YGaCO (space group R-3m), -3% uniaxial strain along [1-100]; GGA-PBEsol; volume: 13.2 Å³ per atom
orthorhombic SiS₂, -3% [100] uniaxial strain; DD-RSH-CAM; calculated smallest direct gap: 5.673 eV
tetragonal ordered Hf₀.₅Ti₀.₅O₂ (space group I4₁md), +1.2% [001] uniaxial strain; r2SCAN meta-GGA (remark: without LO-TO splitting); highest zone-center phonon frequency: 812 cm⁻¹
monoclinic ordered CsK₀.₅Rb₀.₅PtC₂ (space group Cm), biaxially strained by -1% in the (010) plane; r2SCAN meta-GGA; energy relative to the unstrained cell: 2.894 meV/atom; mean in-plane stress, positive in tension: -1.727 GPa
tetragonal ordered NbTiGe₀.₅Si₀.₅ (space group P4mm); r2SCAN meta-GGA; formation energy: -0.61 eV per atom
orthorhombic Zn₃Al (space group Cmmm); r2SCAN meta-GGA; lowest optical phonon at the zone centre (negative if imaginary): 88.31 cm⁻¹; electron-phonon coupling constant λ: 0.499; electrons' mean free path at 300 K: 13.77 nm
stannite CuZn₂InS₄; PET-MAD-S 1.6 (machine-learned potential) (remark: without LO-TO splitting); highest zone-center phonon frequency: 328 cm⁻¹
tetragonal Ti₄WC₄ (space group I4/m); GGA-PBEsol; bulk modulus: 242 GPa
cubic BaSrMnTeO₆ (space group F4̄3m); HSE06 hybrid DFT (remark: not the ground state); highest zone-centre vibration of the computed cell: 744.0 cm⁻¹; largest spin moment on one atom: 4.405 μB
B20 NiSi, +2.4% [111] uniaxial strain; DFT-LDA; density of states within about 0.2 eV of the Fermi level: 0.339 states/eV per atom; energy relative to the unstrained cell: 4.130 meV/atom; uniaxial stress, positive in tension: 4.770 GPa
Fr2Tl2I3Br (space group Pm), +1% uniaxial strain along [001]; GGA-PBEsol (remark: without LO-TO splitting); highest zone-center phonon frequency: 74 cm⁻¹
orthorhombic Sr₂GeO₄ (space group Ama2); SevenNet-l3i5 (machine-learned potential); volume: 16.1 Å³ per atom
orthorhombic Mo₃RhAl₄ (space group Cmmm), lattice fixed to that of Ru₃RhAl₄; HSE06 hybrid DFT; density of states within about 0.2 eV of the Fermi level: 0.432 states/eV per atom
orthorhombic MoPt₃ (space group Pmmm); r2SCAN meta-GGA; lowest optical phonon at the zone centre (negative if imaginary): 87.15 cm⁻¹
Ag5AuIn2 (space group I4/mmm); PET-OMAD-S (machine-learned potential); volume: 17.8 Å³ per atom
hexagonal RuGa₂Al₆ (space group P6̄2m); r2SCAN meta-GGA (remark: without LO-TO splitting); highest zone-center phonon frequency: 335 cm⁻¹
L10 AgPd (space group P4/mmm), 1/1 superlattice; GGA-PBEsol; resistivity at 300 K: 2.2 μΩ cm
Pt4InSn7 (space group P-43m); PET-OMAD-S (machine-learned potential); transverse speed of sound in a polycrystal: 1.241 km/s; elastic Debye temperature: 149.2 K
CuIn3Sb2S2 (space group P-4m2); HSE12s; bulk modulus: 53 GPa
cubic LiAg₃TiS₄ (space group P4̄3m); SevenNet-0+D3(BJ) (machine-learned potential); formation energy: -0.67 eV per atom
cubic Au₃Rh (space group Pm3̄m); PET-OMat-S (machine-learned potential) (remark: without LO-TO splitting); highest zone-center phonon frequency: 163 cm⁻¹
BeCdHgSe3 (space group P3m1); GGA-PBEsol (remark: doubtful: the gap is so narrow that the bands may be inverted); mean electron effective mass: 0.04 electron masses
hexagonal NbPtGe (space group P6₃mc); PET-OMAD-S (machine-learned potential); volume: 16.0 Å³ per atom
orthorhombic ZnBiBr (space group Cmcm); r2SCAN+D3(BJ) (remark: doubtful: the gap is so narrow that the bands may be crossed or inverted); calculated band gap: 0.11 eV
monoclinic Zr₃ScAg₄Ga₄ (space group C2/m); HISS; density of states within about 0.4 eV of the Fermi level: 0.456 states/eV per atom; energy of mixing from ScAgGa and ZrAgGa in the P63/mmc structure: -3.784 meV/atom
FeCo2Sn4 (space group I4/mmm); r2SCAN meta-GGA (remark: doubtful; without LO-TO splitting); highest zone-center phonon frequency: 224 cm⁻¹
tetragonal LaMnFePb₂ (space group I4̄m2); HSE06 hybrid DFT (remark: not the ground state); density of states within about 0.2 eV of the Fermi level: 0.362 states/eV per atom; spin polarisation near the Fermi level: -30.73 %; largest spin moment on one atom: 4.409 μB
tetragonal Ga₄CN₂O (space group I4̄2m); HSE12s; volume: 11.6 Å³ per atom
orthorhombic ordered AlP₀.₄As₀.₄Sb₀.₂ (space group Imm2); r2SCAN meta-GGA; mean electron effective mass: 0.36 electron masses
tetragonal K₂Ca₂SbBi (space group P4mm); GGA-PBEsol; mean electron effective mass: 0.20 electron masses
SrCaI3Br (space group C2/m); DFT-LDA (remark: doubtful); mean electron effective mass: 0.65 electron masses
Y6Ge3Se2S (space group C2/m); GGA-PBEsol; lowest optical phonon at the zone centre (negative if imaginary): 96.73 cm⁻¹